Simulation summary

| crystal | symmetry | case | functional | remark | d(Zr–As) for the 4 closest As atoms [angstrom] | harmonic zirconium–arsenic stretch constant for the 4 closest arsenic atoms [eV/Å²] |
|---|---|---|---|---|---|---|
| zinc-blende GaAs | No. 216 | Zr_Ga, charge state +1 | GGA-PBEsol | from a small supercell, whose images affect the defect strongly | 2.58 | 8.1 |